Simulation summary

With rVV10, we obtain for a 2D sheet of HfVS2Se2 (C2/m, no. 12) (thickness 1 layer) a net moment of 0.2 μB per atom.
Calculations on CoNi3Cu2(100) (Pmn2_1, no. 31) (3.7 Å thin film) with HSE06 yield a net moment of 0.8 μB per atom.
Calculations on Fe4Pd4Ni5(100) (I4/m, no. 87) (4.7 Å thin film) with PBEsol yield a net moment of 1.3 μB per atom.
Calculations on TaCr2S6 (P-31m, no. 162) with r2SCAN yield a net moment of 0.6 μB per atom.
Calculations on a (100) film of IrNi4 (about 8 Å thick ({310} on the underlying cubic axes), with Cu for the outermost Ni) with r2SCAN yield a net moment of 0.7 μB per atom.
Calculations on ScCrO4 (I4_1/amd, no. 141) with PBEsol+SOC yield a net moment of 0.2 μB per atom.
Calculations on Zr2CoRh2Ni3 (F222, no. 22) with PBEsol yield a net moment of 0.2 μB per atom.
Calculations on Co4Pt3Ni (Immm, no. 71) with r2SCAN yield a net moment of 1.2 μB per atom.
Calculations on SrReF6(001) (Fm-3m, no. 225) (13.0 Å thin film) with HSE06 yield a net moment of 0.4 μB per atom.
Calculations on Co4Ni (I4/m, no. 87) with r2SCAN+rVV10 yield a net moment of 1.6 μB per atom.
Calculations on YMn2PN (Cmcm, no. 63) with HSE06 yield a net moment of 1.4 μB per atom.
Calculations on Fe3Co2NiGe3 (Amm2, no. 38) with HSE06 yield a net moment of 1.2 μB per atom.
Calculations on Cs2SrMnBr6(10-10) (P-3m1, no. 164) (13.3 Å thin film) with PBEsol yield a net moment of 0.5 μB per atom.
With PBEsol+U, we obtain for perovskite RbUO3 a net moment of 0.2 μB per atom.
With r2SCAN+D3(BJ)-ATM, we obtain for Ca2VO4(010) (Pbam, no. 55) (13.7 Å thin film) a net moment of 0.1 μB per atom.
Calculations on a (0001) surface slab of EuHg3 (thickness t ≈ 8 Å) with LDA (remark: not the ground state) yield a net moment of 1.9 μB per atom.